{"formula": "BaCuSb", "sg": "P63/mmc, #194", "xc": "r2SCAN+rVV10", "root-mean-square displacement of Ba along one axis at 298 K [Å]": 0.100, "root-mean-square displacement of Cu along one axis at 298 K [Å]": 0.108, "root-mean-square displacement of Sb along one axis at 298 K [Å]": 0.092}
{"formula": "Sr3AlP3", "sg": "Pnma, #62", "xc": "r2SCAN+rVV10", "root-mean-square displacement of Sr along one axis at 298 K [Å]": 0.100, "root-mean-square displacement of Al along one axis at 298 K [Å]": 0.090, "root-mean-square displacement of P along one axis at 298 K [Å]": 0.093}
{"formula": "ZnGeN2", "sg": "P21/c, #14", "xc": "r²SCAN", "root-mean-square displacement of Zn along one axis at 298 K [Å]": 0.074, "root-mean-square displacement of Ge along one axis at 298 K [Å]": 0.058, "root-mean-square displacement of N along one axis at 298 K [Å]": 0.067}
{"formula": "Gd5V2O12", "sg": "C2, #5", "xc": "r2SCAN+U", "root-mean-square displacement of Gd along one axis at 298 K [Å]": 0.064, "root-mean-square displacement of V along one axis at 298 K [Å]": 0.066, "root-mean-square displacement of O along one axis at 298 K [Å]": 0.077}
{"formula": "LaMnSbO", "sg": "P4/nmm, #129", "xc": "r²SCAN", "root-mean-square displacement of La along one axis at 298 K [Å]": 0.084, "root-mean-square displacement of Mn along one axis at 298 K [Å]": 0.100, "root-mean-square displacement of Sb along one axis at 298 K [Å]": 0.094, "root-mean-square displacement of O along one axis at 298 K [Å]": 0.089}
{"formula": "NaZnPO4", "sg": "P21/c, #14", "xc": "r²SCAN", "root-mean-square displacement of Na along one axis at 298 K [Å]": 0.128, "root-mean-square displacement of Zn along one axis at 298 K [Å]": 0.101, "root-mean-square displacement of P along one axis at 298 K [Å]": 0.090, "root-mean-square displacement of O along one axis at 298 K [Å]": 0.124}
{"formula": "ordered K1.5Na0.5ThO3", "sg": "C2/c, #15", "xc": "r²SCAN", "root-mean-square displacement of K along one axis at 298 K [Å]": 0.128, "root-mean-square displacement of Na along one axis at 298 K [Å]": 0.136, "root-mean-square displacement of Th along one axis at 298 K [Å]": 0.076, "root-mean-square displacement of O along one axis at 298 K [Å]": 0.101}
{"formula": "CsZn4(BO3)3", "sg": "P2/c, #13", "xc": "r²SCAN", "root-mean-square displacement of Cs along one axis at 298 K [Å]": 0.128, "root-mean-square displacement of Zn along one axis at 298 K [Å]": 0.097, "root-mean-square displacement of B along one axis at 298 K [Å]": 0.092, "root-mean-square displacement of O along one axis at 298 K [Å]": 0.112}
{"formula": "fluorite-type NbH2", "sg": "Fm-3m, #225", "xc": "r²SCAN", "root-mean-square displacement of Nb along one axis at 298 K [Å]": 0.068, "root-mean-square displacement of H along one axis at 298 K [Å]": 0.129}
{"formula": "ordered Hf0.875Ti0.125O2", "sg": "P-1, #2", "xc": "r²SCAN", "root-mean-square displacement of Hf along one axis at 298 K [Å]": 0.053, "root-mean-square displacement of Ti along one axis at 298 K [Å]": 0.063, "root-mean-square displacement of O along one axis at 298 K [Å]": 0.071}
{"formula": "Pr2Be2GeO7", "sg": "P-421m, #113", "xc": "r²SCAN", "root-mean-square displacement of Pr along one axis at 298 K [Å]": 0.063, "root-mean-square displacement of Be along one axis at 298 K [Å]": 0.073, "root-mean-square displacement of Ge along one axis at 298 K [Å]": 0.057, "root-mean-square displacement of O along one axis at 298 K [Å]": 0.075}
{"formula": "CaFeTeO6", "sg": "P312, #149", "xc": "r2SCAN+U", "remark": "Force constants that were fitted to randomly displaced supercells do give a clearly imaginary mode, which these waves may have missed", "root-mean-square displacement of Ca along one axis at 298 K [Å]": 0.087, "root-mean-square displacement of Fe along one axis at 298 K [Å]": 0.073, "root-mean-square displacement of Te along one axis at 298 K [Å]": 0.068, "root-mean-square displacement of O along one axis at 298 K [Å]": 0.088}
{"formula": "CsSb(PO4)2", "sg": "P-3, #147", "xc": "r²SCAN", "root-mean-square displacement of Cs along one axis at 298 K [Å]": 0.145, "root-mean-square displacement of Sb along one axis at 298 K [Å]": 0.077, "root-mean-square displacement of P along one axis at 298 K [Å]": 0.081, "root-mean-square displacement of O along one axis at 298 K [Å]": 0.106}
{"formula": "BaCu2GeS4", "sg": "P3121", "xc": "r²SCAN", "root-mean-square displacement of Ba along one axis at 298 K [Å]": 0.098, "root-mean-square displacement of Cu along one axis at 298 K [Å]": 0.124, "root-mean-square displacement of Ge along one axis at 298 K [Å]": 0.083, "root-mean-square displacement of S along one axis at 298 K [Å]": 0.093}
{"formula": "ScNi4Au", "sg": "F-43m, #216", "xc": "r²SCAN", "root-mean-square displacement of Sc along one axis at 298 K [Å]": 0.074, "root-mean-square displacement of Ni along one axis at 298 K [Å]": 0.073, "root-mean-square displacement of Au along one axis at 298 K [Å]": 0.077}
{"formula": "ordered CdTe0.25S0.75", "sg": "R3m, #160", "xc": "r2SCAN+rVV10", "root-mean-square displacement of Cd along one axis at 298 K [Å]": 0.149, "root-mean-square displacement of Te along one axis at 298 K [Å]": 0.149, "root-mean-square displacement of S along one axis at 298 K [Å]": 0.127}